{"compound": "MgHfSb", "space_group": "P4/nmm", "system": "(001) surface, 22.0 Å film", "method": "PBEsol+SOC", "remark": "doubtful: it includes the strain energy of another functional's geometry", "E_surf [J/m2]": 0.65}
{"compound": "Au5Cu2", "space_group": "C2/c", "system": "(1 1 0) surface plane, 8.9 Å thick film", "method": "hybrid DFT (HSE06)", "remark": "doubtful: it includes the strain energy of another functional's geometry", "E_surf [J/m2]": 0.98}
{"compound": "Ta10Ge7", "space_group": "P-31m", "system": "(11-20) surface plane, 7.7 Å thick film", "method": "DFT (PBEsol)", "E_surf [J/m2]": 2.27}
{"compound": "Hg2SiS4", "space_group": "I-42m", "system": "(1 0 0) surface plane, 8.7 Å thick film", "method": "DFT (PBEsol)", "E_surf [J/m2]": 0.21}